First-principles data

Q: What does GGA-PBEsol give for a neutral vacant P site in La$_6$SiP$_2$S$_3$ (space group #12) (36-atom cell, from the pure elements) (remark: doubtful: it relaxed to a cell whose proportions differ from the given one's by over 8%)?
A: The formation energy is 3.80 eV.

Task: estimate the MACE-MPA-0 (machine-learned potential) result for a neutral Pb antisite on the Te site in rock-salt PbTe (space group #225) (32-atom cell, Te-rich).
Answer: formation energy 2.67 eV

Q: What does r2SCAN+SOC give for a neutral vacant Al site (site 2 of 3) in IrRh$_4$Al$_5$ (space group #123) (40-atom cell, from the pure elements)?
A: The formation energy is 2.41 eV.

Task: estimate the GGA-PBEsol result for a neutral Sn antisite on the Si site (site 5 of 6) in SnGe$_9$Si$_6$ (space group #160) (48-atom cell, from the pure elements).
Answer: formation energy 0.17 eV

Task: estimate the optB88-vdW result for neutral Li in an interstitial position in Sn$_5$Ge$_{10}$Si (space group #156) (48-atom cell, from the pure elements) (remark: doubtful: it includes the strain energy of another functional's geometry).
Answer: formation energy -0.08 eV

Task: estimate the HSE result for a neutral Sr antisite on the Hf site in SrHfO$_3$ (space group #167) (40-atom cell, from the pure elements) (remark: doubtful: it includes the strain energy of another functional's geometry).
Answer: formation energy 10.94 eV

Task: estimate the r2SCAN+D3(BJ)+SOC result for a neutral Br vacancy (site 2 of 3) in Zr2IBr5 (space group Amm2) (32-atom cell, from the pure elements) (remark: doubtful: it includes the strain energy of another functional's geometry).
Answer: formation energy 4.16 eV

Task: estimate the SCAN result for neutral H in an interstitial position in B-Ta$_2$O$_5$ (28-atom cell, Ta-rich) (remark: doubtful: it includes the strain energy of another functional's geometry).
Answer: formation energy 1.08 eV